* TiSnS4 (P21/c): PBEsol density of states within about 0.4 eV of the Fermi level 0.416 states/eV per atom